When an Agᵢ center in C (Fd3̄m, No. 227) is calculated with DFT-r2SCAN, the Bader charge of the Ag atom in charge state -1 is 0.76 e.

We ran DFT-r2SCAN on an Agᵢ center in normal spinel MgAl₂O₄ and found that its Bader charge of the Ag atom in charge state +4 is 1.34 e, its Bader charge of the Ag atom in charge state +3 is 1.19 e, its Bader charge of the Ag atom in charge state +2 is 0.88 e, its Bader charge of the Ag atom in charge state +1 is 0.54 e and its Bader charge of the Ag atom in charge state -1 is -0.77 e.

We ran DFT-r2SCAN on interstitial Ag in ferroelectric LiTaO3 (R3c) (remark: the guest may have taken a host atom's site) and found that its Bader charge of the Ag atom in charge state +5 is 1.56 e, its Bader charge of the Ag atom in charge state +4 is 1.39 e, its Bader charge of the Ag atom in charge state +3 is 1.23 e, its Bader charge of the Ag atom in charge state +2 is 1.01 e and its Bader charge of the Ag atom in charge state +1 is 0.68 e.

We ran DFT-r2SCAN on an Agᵢ center in Dy₂O₃ (Ia3̄, No. 206) (remark: the guest may have taken a host atom's site) and found that its Bader charge of the Ag atom in charge state -1 is -0.50 e.

We ran r²SCAN+rVV10 on an Agᵢ center in ordered In₀.₇₅Al₀.₂₅As (P4̄3m, No. 215) (an ordered alloy) and found that its Bader charge of the Ag atom in charge state +1 is 0.08 e.